Calculated properties

DFT-r2SCAN run on CaNi3CuB (P6/mmm) finished: enthalpy of formation = -0.33 eV/atom